Calculations on orthorhombic N$_3$S$_4$Cl (No. 42) with r²SCAN+D4 yield a magnetic moment of 0.0 μB per atom.